Computed values

crystal	symmetry	system	functional	remark	result
Al3In4P3As4	Cm	aluminum-site mercury (Hg(Al)) (site 2 of 3), 1 in 9	GAM	doubtful: it includes the strain energy of another functional's geometry	substitution energy 1.1 eV
NiLa3Si3	Imm2	(010)-oriented surface, 6.5 Å film	r2SCAN+rVV10	-	density of states within about 0.2 eV of the Fermi energy 1.156 states/eV per atom
NiPt2Ru3	P3m1	(11-20)-oriented surface, 4.1 Å film	DFT-PBEsol	-	density of states within about 0.2 eV of the Fermi energy 1.654 states/eV per atom; spin polarization near the Fermi level -9.44 %; largest atomic spin magnetic moment 0.516 Bohr magnetons
CoRh4	I4/m	-	DFT (r2SCAN)	-	volume 13 Å³/atom
anti-NiAs-type NbN	-	nitrogen-site boron (B(N)), 1 in 18	optB88-vdW	-	density of states within about 0.4 eV of the Fermi energy 0.276 states/eV per atom
ZnCd5Se5Te	P3	neutral tellurium antisite on the cadmium site (Te(Cd)) (site 3 of 3), 36-atom cell, from the pure elements	DFT-PBEsol	-	defect formation enthalpy ΔHf 2.6 eV
Al2Ga5As5Sb2	P1	neutral arsenic self-interstitial (As(i)), 28-atom cell	DFT (r2SCAN)	-	calculated largest Eg near the Fermi energy 0.588 eV; calculated occupied-unoccupied gap 0.000 eV
MnSb2S4	P-1	sulfur-site phosphorus (P(S)) (site 4 of 4), 1 in 16	MS2	not the ground state	cell spin magnetic moment 19 Bohr magnetons; largest atomic spin magnetic moment 4.344 Bohr magnetons
Ag2HgSiS3Se	Cm	(010) surface, 11.8 Å film	WC	-	VBM depth below vacuum 5.8 eV
CuYCd	P-62m	-	DFT (r2SCAN)	-	volume 21 Å³/atom
SnLa5Te4	I4/m	(100)-oriented surface, 10.2 Å film	HSE03	doubtful: it includes the strain energy of another functional's geometry	surface energy 0.7 J/m^2
PtLu2	Pnma	-	PET-OMat-S (machine-learned potential)	-	volume 23 Å³/atom